Simulation summary

Task: estimate the r2SCAN+rVV10 result for cation-anion co-doped m-ZrO2 (P21/c), Al on 6.25% of cation sites, F on 3.12% of anion sites (zero external stress, random alloy modelled by one Zr30Al2O62F2 SQS).
Answer: mean static permittivity (at fixed strain) 19.4, lowest principal static permittivity (at fixed strain) 15.9, middle principal static permittivity (at fixed strain) 20.5 and highest principal static permittivity (at fixed strain) 21.8

Q: What does DFT (PBEsol) give for perovskite SrTiO3 with 1 Zr for Ti in 4 formula units ((110) film clamped to the lattice of SrRuO3, space group P1, pseudocubic axes a ≤ b, single domain at 0 K and fixed strain) (remark: the same calculation in r2SCAN+rVV10 missed its lab check; a very soft mode makes the permittivity uncertain normal to the film; for one orientation of the dopants; the cell is polar, so this may be a frozen ferroelectric's response; omits the quantum motion that keeps real SrTiO3 non-polar)?
A: The mean static permittivity is 85.5, the static permittivity normal to the film is 110, the static permittivity along a is 86.6, the static permittivity along b is 101 and the static permittivity along c is 68.9.

Task: estimate the DFT (PBEsol) result for Ce-doped polar orthorhombic Hf0.5Zr0.5O2 (Pca2₁) with Ce on 12.5% of cation sites ((111) film, in-plane biaxial strain -2%, a single quasi-random Hf14Zr14Ce4O64 configuration) (remark: not checked against measurements).
Answer: mean static permittivity (at fixed strain) 26.5, static permittivity normal to the film (at fixed strain) 27.7, mean optical permittivity 5.67, static permittivity along the long axis a (at fixed strain) 22.5, static permittivity along b (at fixed strain) 27.5 and static permittivity along the polar axis c (at fixed strain) 29.4

Q: What does DFT-LDA give for perovskite-phase SrSnO3 (single-domain Pnma film, (001) epitaxy, isotropic in-plane strain +3%, pseudocubic b ≥ a, lattice vectors held fixed, 0 K) (remark: not checked against measurements)?
A: The mean static permittivity is 18.2, the static permittivity normal to the film is 15.9, the static permittivity along a is 19.3, the static permittivity along b is 19.3 and the static permittivity along c is 15.9.

Task: estimate the DFT (PBEsol) result for monoclinic ZrO2 (space group P21/c) in which aluminum substitutes for 6.25% of the cations, filling one by one consecutive cation layers normal to b of the polar phase, and 1.56% of the oxygen sites are left empty to compensate (Zr30Al2O63 supercell, zero stress).
Answer: mean static permittivity (at fixed strain) 20.5, lowest principal static permittivity (at fixed strain) 18.0, middle principal static permittivity (at fixed strain) 20.9 and highest principal static permittivity (at fixed strain) 22.4

Q: What does DFT (r2SCAN) give for polar orthorhombic ZrO2 (Pca21) with clustered Ge dopants on 12.5% of the cation sites (Zr28Ge4O64 supercell, zero stress)?
A: The mean static permittivity (at fixed strain) is 27.9, the static permittivity along the long axis a (at fixed strain) is 20.6, the static permittivity along b (at fixed strain) is 28.7 and the static permittivity along the polar axis c (at fixed strain) is 34.3.

Q: What does DFT (PBEsol) give for Hf0.5Zr0.5O2 in the tetragonal P42/nmc phase (-3% biaxial strain relative to the polar phase's (111) plane, lowest-energy orientation for this phase, one Hf16Zr16O64 SQS cell) (remark: the same calculation in r2SCAN+rVV10 missed its lab check; the tetragonal cell is distorted, and is tetragonal only on average)?
A: The mean static permittivity (at fixed strain) is 21.9, the static permittivity normal to the film (at fixed strain, with its fourfold axis at about 55° to the film's normal) is 13.2, the lowest principal static permittivity (at fixed strain) is 13.0, the middle principal static permittivity (at fixed strain) is 17.6 and the highest principal static permittivity (at fixed strain) is 35.1.

Q: What does r2SCAN+rVV10 give for ferroelectric orthorhombic (Pca2_1) ZrO2 with 1.56% uncompensated oxygen vacancies (per O site) (epitaxial (001) film, in-plane biaxial strain of +2%, Zr32O63 supercell) (remark: not checked against measurements)?
A: The mean static permittivity (at fixed strain) is 27.4, the static permittivity normal to the film (at fixed strain) is 28.6, the mean optical permittivity is 5.28, the static permittivity along the long axis a (at fixed strain) is 22.8, the static permittivity along b (at fixed strain) is 30.8 and the static permittivity along the polar axis c (at fixed strain) is 28.6.

Task: estimate the DFT (PBEsol) result for TiO2 in the rutile structure with Al on 2 of the Ti sites and 1 O site left vacant in 8 formula units (most stable configuration found, (110)-oriented film, +1% in-plane biaxial strain, Cm symmetry, axes of the ideal rutile cell, a ≤ b, monodomain, fixed strain, 0 K) (remark: the same calculation in r2SCAN+rVV10 missed its lab check; undoped rutile TiO2 comes out much too soft).
Answer: mean static permittivity 63.1, static permittivity normal to the film 32.7, static permittivity along a 35.3, static permittivity along b 35.3 and static permittivity along c 119

Task: estimate the DFT-LDA result for polar orthorhombic (Pca21) HfO2 ((101) film at -3% biaxial strain) (remark: not checked against measurements).
Answer: mean static permittivity (at fixed strain) 20.0, static permittivity normal to the film (at fixed strain) 21.1, mean optical permittivity 5.19, static permittivity along the long axis a (at fixed strain) 18.4, static permittivity along b (at fixed strain) 20.6 and static permittivity along the polar axis c (at fixed strain) 21.0

Task: estimate the DFT-LDA result for polar orthorhombic (Pca21) Hf0.5Zr0.5O2 with W on 6.25% of the cation sites and compensating vacancies on 3.12% of the cation sites (stress-free, one quasi-random Zr15Hf14W2O64 cell).
Answer: mean static permittivity (at fixed strain) 23.3, static permittivity along the long axis a (at fixed strain) 21.4, static permittivity along b (at fixed strain) 24.8 and static permittivity along the polar axis c (at fixed strain) 23.6

Task: estimate the DFT (PBEsol) result for perovskite-phase SrZrO3 ((001) epilayer, biaxial strain -3%, SG P21/m, pseudocubic a ≤ b, single domain, T = 0 K, const. strain) (remark: not checked against measurements).
Answer: mean static permittivity 39.6, static permittivity normal to the film 61.7, static permittivity along a 27.5, static permittivity along b 29.4 and static permittivity along c 61.8